Simulation summary

With r²SCAN+rVV10, we obtain for the band of the antisymmetric N-H stretch of hydrogen-bonded NH2 bonded to Si (4 modes per cell) at the reacting site before the step N-H* + Hf(NMe2)4 → N-Hf(NMe2)3* + HNMe2 on β-Si3N4(10-10) covered with NH2 (4.5 nm⁻²) and NH (4.5 nm⁻²) (cell area 1.3 nm²) (remark: not checked against measurements) an infrared intensity I_⊥ (per cell, field perpendicular to the surface plane) of 0.1 km/mol.
Calculations on Mn on Sn's site in rutile SnO2 [P42/mnm] (neutral, 3 unpaired electrons) with PBEsol (partly with r²SCAN force constants) + T-matrix (remark: not checked against measurements; leaves out scattering by the defect's spin or reorientation) yield a lowest resonant phonon-scattering frequency, sharp or broad, from the scattering phase shifts of 4.1 THz.
Calculations on a C atom (bonded to 3 H and O) of intact adsorbed MeOH on La2O3(0001) (hexagonal phase, clean surface) (θ = 0.83 nm⁻²) with r²SCAN ΔSCF on r²SCAN+rVV10 geometries (remark: not checked against measurements; at best metastable, as a reacted form is lower) yield an initial-state part of the C 1s shift (relative to C bonded to 3 H and O in gaseous MeOH) of 0.06 eV.
With PBEsol on HSE06 geometries, we obtain for B on C's site next to Sc on Si's site in 4H-SiC [P63mc] (4H polytype, charge -1, spin 1/2, on the hexagonal site of C and the quasi-cubic site of Si, about Cs symmetry, nucleus: C with 4 Si at 1.86 to 1.90 Å, 2.82 Å from the atom with the most spin, mean of 2 alike) a ¹³C isotropic hyperfine parameter a_iso of 20.3 MHz, a dipolar part of the ¹³C hyperfine interaction, (A∥ − A_iso)/2 of 4.51 MHz and a spin density integrated over the atom's Voronoi cell of 0.046 electrons.
Calculations on a lone aluminum adatom at an A step on Al(111) whose edge has copper in every second site with transition-state theory on PBEsol with r²SCAN+rVV10's prefactor (remark: the same calculation in r2SCAN+rVV10 missed its lab check on barriers; the added element's arrangement is assumed) yield a terrace hopping rate per path at 25 °C of 1.3e+11 s⁻¹.
With DFT (r2SCAN), we obtain for K substituted at the Ru position in non-crystalline Ru72B28 (arithmetic mean over sites) (remark: a learned potential made the glass) a net Bader charge of K of 0.55 e, a Bader volume of K of 12.5 Å³, a magnetic moment of K of 0 μ_B and a nearest-neighbor distance of K of 2.63 Å.
Calculations on OH on GaN(0001) carrying F at a 3:4 ratio to the top Ga atoms (molecularly adsorbed at 0.95 per nm²) with r²SCAN+rVV10 (remark: not checked against measurements; a self-trapped state could be lower; the gap nearly closes, so it's sensitive to the cell and method; the slab has an unscreened polarization field; a bond of the surface opens) yield a ΔE_ads (negative means binding) of -2.16 eV.
Calculations on an ordered monolayer of the phosphonic acid C2H7O3P (R-PO(OH)2 → RPO3H* + ½ H2, R = ethyl) on bare Au(111) (3.43 molecules per nm², 1 per cell) with rev-vdW-DF2 (remark: not checked against measurements; without the herringbone reconstruction) yield a grafting energy per molecule from the vapour onto the ungrafted surface (favourable when negative) of -0.51 eV, an area-normalized reaction energy with respect to the uncoated substrate and the vapor (negative values favorable) of -1.8 eV/nm² and a φ (uncoated substrate) of 5.46 eV.
Calculations on the beryllium–nitrogen complex (Be_In–N_P) in zinc-blende indium monophosphide (charge +2, Cs symmetry, local vibrational mode: the 3rd highest of 9 found about its light atoms, an asymmetric P-Be-P stretch) with PBEsol at r²SCAN's lattice yield a harmonic mode frequency ω (64-site supercell, Brillouin zone sampled at one point) of 581 cm-1.
With optB88-vdW//rev-vdW-DF2, we obtain for the elementary step MoOCl4* → MoOCl3* + Cl* on the Si-terminated (110) surface of Mo3Si at a preadsorbed Si coverage of 8.9 nm⁻² (surface cell area 1.35 nm²) (remark: the same calculation in rev-vdW-DF2 missed its lab check on clean surfaces' barriers; an adsorbed state may be short-lived; it may split as it lands; no saddle, as the path falls straight to the products; the top lies below the separated reactants or products) a forward barrier on the proposed reaction coordinate, measured from the adsorbed reactant of -0.01 eV.
Calculations on the reaction Ga-O + CH3OH → Ga-OCH3 + H-O of one molecule with one Ga-O bond in amorphous InGaZnO4 (at one 1.84 Å bond picked for a low transition state, with the attacked Ga bonded to 4 O, and the leaving O to 3 Ga at angles of 114° and 152° to the bond) with PBE0-D3(BJ) on r²SCAN+rVV10 geometries (remark: barely checked against measurements; a learned potential made the glass; other bonds change too; probably about 0.2 eV too low, to judge by coupled cluster on molecules; the search is unsure in glasses with a metal; includes the molecule's move from another atom, where it may react more easily; the attacked bond doesn't fully break; a higher saddle may lie on the way) yield an activation energy relative to the molecule's lowest-energy state next to the bond of 0.46 eV.
Calculations on a Si atom (bonded to 3 O at 1.56 to 1.59 Å; 4.1 Å from the defect's centre; 0.6 Å into the amorphous SiO2 from the interface) at an O vacancy with added S (charge +6; 2.8 Å into the amorphous InGaZnO4 from the interface) in a stack of a-SiO2/a-InGaZnO4 stack with hybrid DFT (HSE06) (remark: one small model of the interface; includes a wider rearrangement of the stack; an unsure alignment; atoms move off their sites; the passivant doesn't stay bonded at the defect) yield a silicon partial atomic charge (IAO scheme, ground state) of 1.80 e.
With HISS, we obtain for a nitrogen substitutional on oxygen (N_O) in zircon-type ZrSiO4 (net magnetization 2 μB (q = +3), 1 μB (q = +2), metastable geometry for q = +2) (remark: one charge is never the lowest (negative U); the same atoms are lower as another defect; such values missed their lab check) a structural relaxation energy of the q = +3 state from the atomic positions of the q = +2 state of 1.76 eV, a Huang–Rhys factor S for relaxation in charge state +3 from the geometry of charge state +2 of 58, an effective harmonic phonon energy of the q = +3 potential energy curve in the +3/+2 configuration coordinate diagram of 27 meV, a structural relaxation energy of the q = +2 state from the atomic positions of the q = +3 state of 2.07 eV, a Huang–Rhys factor S for relaxation in charge state +2 from the geometry of charge state +3 of 46 and an effective harmonic phonon energy of the q = +2 potential energy curve in the +3/+2 configuration coordinate diagram of 41 meV.
Calculations on the reaction Zr(OCH3)4* → Zr vacancy + Zr(OCH3)4(g) at a top Zr atom (originally bonded to 6 F) on amorphous ZrF4 (1.39 nm² cell) with HSE06-D3(BJ)//r²SCAN+rVV10 (remark: not checked against measurements; a state may be metastable; one site of one small amorphous model) yield an energy required for desorption of the etch product of 3.34 eV.
With RPBE + transition-state theory with r²SCAN vibrations, we obtain for an adsorbed La atom on Si-terminated LaSi2(101) (ThSi2 type) (most stable rearrangement of the surface atoms found with 1×1 periodicity) (remark: the same calculation in r2SCAN missed its lab check on pure metals' adatoms; its lowest form is La on Si's site plus Si adatom; a lower path may exist; this form of the face wouldn't be stable in equilibrium) a log10 of the defect diffusion coefficient along [010] in cm²/s at 300 °C of -9.6, a log10 of the surface mass-transport diffusivity δD (cm³/s) at 100 °C along [010], stoichiometric crystal of -37.2, a log10 of the surface mass-transport diffusivity δD (cm³/s) at 300 °C along [010], stoichiometric crystal of -27.8 and a log10 of the surface mass-transport diffusivity δD (cm³/s) at 400 °C along [010], stoichiometric crystal of -25.2.
Calculations on gaseous ScCl3(OMe2) (name: trichloro(dimethyl ether)scandium) with binary-encounter-Bethe (BEB) theory on G0W0 levels//ωB97X-D3(BJ) (remark: not checked against measurements) yield a k_ion (Maxwellian electrons, k_BT = 2 eV) of 4.2e-16 m³/s, a k_ion (Maxwellian electrons, k_BT = 3 eV) of 4e-15 m³/s, a k_ion (Maxwellian electrons, k_BT = 5 eV) of 2.8e-14 m³/s and a k_ion (Maxwellian electrons, k_BT = 10 eV) of 1.5e-13 m³/s.
With HSE06 on r²SCAN geometries, we obtain for magnesium difluoride [P42/mnm] (rutile-type structure, shear on (001) along [010], other stresses relaxed) (remark: the same calculation in r2SCAN missed its lab check) an estimated ideal shear strength (ISS) at the peak strain from r2SCAN of 17.8 GPa.
Calculations on an N atom (in C4H12N2Sn; bonded to 2 C and Sn) of the adsorbed product of the step O-H* + O-Sn(NMe2)3* → (O)2Sn(NMe2)2* + HNMe2 (earlier: Sn(NMe2)4 binds at O-H and loses NMe2 as HNMe2) on hydroxylated monoclinic HfO2(-111), with 2.3 terminal OH and 2.3 bridging OH per nm² (coverage 0.76 per nm²) with r²SCAN+rVV10 (remark: the product may have lower forms) yield a length of the N–C bond of 1.45 Å, a length of the N–Sn bond of 2.02 Å and a height relative to the topmost heavy atom of the surface before adsorption of 2.4 Å.
With rev-vdW-DF2, we obtain for SiHCl2 adsorbed on Si-terminated tetragonal WSi2(112) precovered with 6.4 Br per nm² (1.24 nm² cell) (remark: this method missed its lab check on clean surfaces; the surface itself rearranges; the layer rearranges into a higher form than its reference, and a lower one may exist; the layer has a lower arrangement that the search missed) an E_f [HCl(g)/SiH4(g)/H2(g) reference] of -1.49 eV.
Calculations on an N atom (bonded to 2 C and Zr; one of 2 alike) of intact adsorbed Zr(NEtMe)4 on clean Ir(111) surface (θ = 0.63 nm⁻²) with r²SCAN on r²SCAN+rVV10 geometries yield a ground-state q_Bader(N) of -1.26 e, a Q_Bader of N (final state, incl. core-hole charge) of -1.19 e and a change in adsorbate Bader electron population from the ground state to the core-hole state (overestimates electron transfer) of 0.57.
Calculations on polar o-Hf0.75Zr0.25O2 with 3.12% of the cations replaced by Si (cell and ions relaxed to zero stress, single Hf23Zr8SiO64 SQS cell, single-domain state, 1 along the long axis, 3 along P measured from the fluorite phase) with DFT-PBEsol (remark: not checked against measurements) yield an elastic stiffness coefficient c44 (Voigt notation) of 82 GPa, an elastic stiffness coefficient c55 (Voigt notation) of 74 GPa and an elastic stiffness coefficient c66 (Voigt notation) of 114 GPa.
With HSE06 on r²SCAN geometries, we obtain for an O atom (bonded to 1 In and 3 Zn; 2.82 Å from the defect) at two interstitial H from a split H2 (charge 0; as one H on metal and a hydroxyl; the metals nearest to either H are Zn at 1.7 Å, Zn at 1.8 Å, In at 2.7 Å, Zn at 2.7 Å and Zn at 2.7 Å) in amorphous multicomponent oxide with In, Ga and Zn cations in a mole ratio of 5:1:6 (remark: such values missed their lab check; a learned potential made the glass) a NQCC C_Q for ¹⁷O of -2.41 MHz.
With HSE06 on r²SCAN geometries, we obtain for an O atom (bonded to 3 Ga at 1.86 to 1.96 Å) in amorphous gallium zinc oxide with an atomic Ga:Zn ratio of 5:1 (pristine structure from quench run 7) (remark: such values missed their lab check; a learned potential made the glass) a NQCC C_Q for ¹⁷O of 7.13 MHz.
With DFT-PBEsol, we obtain for the polar Pca2₁ phase of HfO2 with 6.25 cat.% Y and compensating vacancies on 1.56% of O sites ((111) film, 0% biaxial strain, Hf30Y2O63 SQS cell, homogeneous polarization switching via the tetragonal phase) (remark: not checked against measurements) a polarisation switching barrier of 63.8 meV per formula unit, an energy of the polarization-reversed state with respect to the starting state, for a fixed dopant arrangement of 15.8 meV per formula unit and a half the switched polarization along c of 49.6 μC/cm2.
Calculations on an O atom (bonded to 2 In and 1 Ga; 3.36 Å from the defect) at an O vacancy (charge +2; the missing O was bonded to 2 Ga; nearest metals Ga at 2.2 Å, Ga at 2.7 Å, Ga at 2.9 Å, In at 3.4 Å and In at 3.5 Å) in amorphous indium gallium oxide with an atomic In:Ga ratio of 1:2 with LAK on r²SCAN geometries (remark: such values missed their lab check; a learned potential made the glass) yield a NQCC C_Q for ¹⁷O of 4.94 MHz.
With hybrid DFT (HSE06), we obtain for nitrogen substituting for oxygen near the interface of amorphous HfO2 on amorphous In3GaZn2O8 (z = 0.5 Å into a-HfO2 (z = 0 at interface 1), bonding neighbors: 2 Hf, 1 In, 1 Zn) (remark: one site in one model; includes a wider rearrangement of the stack; not converged with the cell's size; this method missed its lab check; includes rebonding) a configuration coordinate displacement ΔQ for the +4/-1 transition of 36.7 amu^½ Å.
Calculations on an In atom (with a share of the trapped electrons; neighbours O at 2.08, 2.22, 2.25 and 2.56 Å; nearest metal Ga at 2.68 Å; 5.34 Å from the defect) at interstitial H (charge -1; as a hydroxyl; nearest metals Ga at 2.6 Å, Ga at 2.6 Å, Ga at 2.8 Å, Ga at 3.4 Å and Zn at 3.4 Å) in amorphous multicomponent oxide with In, Ga and Zn cations in a mole ratio of 2:3:1 with DFT (r2SCAN) (remark: such values missed their lab check, which had only other elements; a learned potential made the glass; it may ionize in a larger cell; metals trap two of the electrons, and in HSE06 such forms are almost never as stable as charge +1) yield a ¹¹⁵In NQCC (C_Q) of -328 MHz and a η_Q of 0.62.
With HSE06 on r²SCAN geometries, we obtain for ZnO (P63mc) at a doping level of 1.2×10²¹ cm⁻³ (2.78% substitution of Zn by Tl) (periodic dopants in the neutral charge state, lattice vectors of the r2SCAN-relaxed undoped host, spin-orbit effects omitted) (remark: not checked against measurements; its carriers are neither clearly free nor bound; the conduction band edge is ill-defined) an energy change from undoped to doped crystal for the lowest majority-spin sublevel of the conduction band minimum of -0.892 eV, a share of spectral weight held by the lowest level resulting from the splitting of the majority-spin CBM of 64 %, a shift of the second-lowest majority-spin component of the split CBM relative to the undoped CBM of 0.924 eV and a majority-spin weight of the second-lowest level split from the CBM of 34 %.
With r²SCAN+rVV10, we obtain for a C atom (in C6H13O3V; bonded to 3 H and C; C-C 1.49 Å; one of 2 alike) of the adsorbed product of the step O-VO(OiPr)2* + H → O-VO(OiPr)(OCMe2)* + H2 (earlier: VO(OiPr)3 binds at O-H and loses OiPr as iPrOH) on α-cristobalite SiO2(101) with 4.9 single silanols per nm² (coverage 0.61 per nm²) (remark: the product may have lower forms) a length of the shortest carbon–hydrogen bond of 1.09 Å, a longest C–H bond length of 1.10 Å and a height relative to the topmost heavy atom of the surface before adsorption of 1.7 Å.
With hybrid DFT (HSE06), we obtain for the boron–carbon complex (B_Si–C_i) in diamond cubic elemental silicon (M_tot = 0 μ_B at q = +1, M_tot = 1 μ_B at q = 0) a configuration coordinate displacement ΔQ for the +1/0 transition of 5.90 amu^½ Å and a max. atomic displacement, +1/0 of 0.71 Å.
Calculations on gaseous LaCl2(NEt2) (name: dichloro(diethylamido)lanthanum) with B2GP-PLYP-D3(BJ)//ωB97X-D3(BJ) (remark: not checked against measurements) yield a vertical ionization potential of 8.24 eV, an AIE of 7.40 eV, a vertical electron affinity of 0.86 eV, an adiabatic EA of 0.96 eV and a vertical detachment energy of the anion of 1.07 eV.
Calculations on a bilayer of MoSiGeN4 (N-Si-N-Mo-N-Ge-N from the bottom) on MoSiGeN4 (N-Ge-N-Mo-N-Si-N from the bottom) in AbBcBbA BaAcAaB stacking (stacking notation starts at the bottom, capitals mark anions) with DFT (LDA) (remark: not checked against measurements) yield an interlayer gap Δz between the interfacial atomic planes of 2.797 Å, an interlayer C-mode frequency (rigid-layer approximation) of 26.0 cm-1 and a LB mode frequency (rigid-layer approximation) of 30.2 cm-1.